First-principles data

Calculations on an O vacancy in amorphous In-Ga-Zn oxide (In:Ga:Zn = 3:2:1) (174-atom sample no. 1) with HISS + transition-state theory with r2SCAN prefactors (remark: a learned potential made the glass; not checked against measurements) yield an activation energy of diffusion for the defect in the +2 charge state, 100–400 °C of 1.63 eV and a log10 of the diffusion prefactor in cm²/s (charge +2, 100 to 400 °C) of -0.6.